Q: What does DFT-PBEsol give for the (110) surface of Ba2CaTeO6 [Fm-3m] (8.9 Å film)?
A: The ionization potential is 5.45 eV.

Q: What does DFT-PBEsol give for MgIn2Ga [F222]?
A: The density is 6.099 g/cm³, the mean distance to the nearest neighbour is 3.104 Å, the mean distance from In to its 12 nearest neighbours is 3.147 Å and the mean distance from Mg to its 12 nearest neighbours is 3.147 Å.

Task: estimate the hybrid DFT (HSE06) result for a neutral Al vacancy (VAl) (site 1 of 2) in Al2HgSeTe3 [P1] (35-atom supercell, referenced to the pure elements).
Answer: formation energy 3.06 eV

Task: estimate the DFT (r2SCAN) result for the (10-10) face of intermetallic AuCu5 [P-62m] (7.8 Å thin film).
Answer: surface energy 1.64 J/m2

Task: estimate the optB86b-vdW result for Mo substituting for Fe in L12 FePd3 [Pm-3m] (1 in 8) (remark: doubtful: it includes the strain energy of another functional's geometry).
Answer: substitution energy 0.12 eV

Q: What does DFT (r2SCAN) give for intermetallic NbCo3Ni3Al [Amm2]?
A: The lattice constant a is 4.149 Å, the lattice constant b is 4.990 Å and the lattice constant c is 8.992 Å.

Task: estimate the vdW-DF2 result for Nb2MoSi2 (niobium molybdenum silicide) [P4/mbm].
Answer: volume 16.3 Å³/atom

Task: estimate the hybrid DFT (HSE06) result for a neutral Ir antisite on the Sc site (IrSc) (next to 4 Al, 4 Ir and 6 Sc) in intermetallic Sc4IrAl3 [Pmmm] (calculated in a cell of 32 atoms).
Answer: density of states within about 0.4 eV of the Fermi level 0.312 states/eV per atom

Task: estimate the r2SCAN+rVV10 result for the (001) face of trihafnium tetranitride (Hf3N4) [C2/m] (10.8 Å thin film).
Answer: ionization potential 5.49 eV

Q: What does DFT-PBEsol give for indium monobismuthide (InBi) [P4/nmm]?
A: The lattice constant a is 4.892 Å and the lattice constant c is 4.882 Å.
In the lab, it shows a = 5.015, c = 4.771 Å (B10).

Q: What does DFT-PBEsol give for N incorporated on the O sublattice (N_O) (site 3 of 3) in Y2V2O7 (yttrium vanadium oxide) [C2/m] (site fraction 1/21)?
A: The calculated widest gap near the Fermi level is 2.211 eV and the calculated gap between filled and empty levels is 0.070 eV.

Task: estimate the optB86b-vdW result for intermetallic Ta2Ru [Fmmm].
Answer: calculated band gap 0.00 eV

Q: What does DFT-PBEsol give for Mo4Co3Ir [Pmm2]?
A: The density of states within about 0.4 eV of the Fermi level is 0.947 states/eV per atom and the energy of mixing from MoIr and MoCo in the Pmma structure is 19.40 meV/atom.

Q: What does DFT (r2SCAN) give for the (11-20) surface of Ir3Co [R-3m] (6.7 Å film)?
A: The density of states within about 0.2 eV of the Fermi level is 1.012 states/eV per atom, the spin polarisation near the Fermi level is -8.76 % and the largest spin moment on one atom is 2.158 μB.

Q: What does MACE-MPA-0 (machine-learned potential) give for In2Rb2As2O [C2/m]?
A: The formation energy is -0.76 eV/atom.

Task: estimate the vdW-DF2 result for Pb substituting for In in Y4InSnC2 [P-6m2] (1 in 4) (remark: doubtful: it includes the strain energy of another functional's geometry).
Answer: substitution energy -0.45 eV

Q: What does DFT (r2SCAN) give for the (110) face of Ga3PAs2 [Cmc21] (11.6 Å thin film)?
A: The electron affinity is 3.78 eV.

Q: What does r2SCAN+rVV10 give for the (100) face of VHfTaC3 (vanadium hafnium tantalum carbide) [I4mm] (9.4 Å thin film)?
A: The surface energy is 3.52 J/m2.

Q: What does DFT-PBEsol give for intermetallic Ta4W5 [I4/mmm]?
A: The volume is 16.4 Å³/atom.

Task: estimate the DFT (r2SCAN) result for the (101) surface of WNi4 [I4/m] (6.0 Å film).
Answer: surface energy 3.17 J/m2

Q: What does optB88-vdW give for a neutral native Al interstitial (Al_i) in Ti2AlN (titanium aluminum nitride) [R3m] (calculated in a cell of 28 atoms) (remark: doubtful: the cell, or its vacuum, may be too small for this result)?
A: The density of states within about 0.4 eV of the Fermi level is 0.407 states/eV per atom.

Q: What does LMBJ give for GaSO3H [P-1] (remark: doubtful)?
A: The hole mass (harmonic mean over directions) is 4.342 m_e.

Q: What does DFT (r2SCAN) give for Sc5SiSeS3 [Cm]?
A: The density of states within about 0.4 eV of the Fermi level is 0.427 states/eV per atom, the shear modulus (Hill average) is 60.41 GPa, the Young's modulus (Hill average) is 149.2 GPa, the energy of mixing from Sc5SiSe4 and Sc5SiS4 in the I4/m structure is 7.678 meV/atom, the Poisson's ratio (Hill average) is 0.234 and the longitudinal speed of sound in a polycrystal is 6.795 km/s.

Q: What does hybrid DFT (HSE06) give for intermetallic HfNb2Sn [P21/m]?
A: The calculated band gap is 0.00 eV.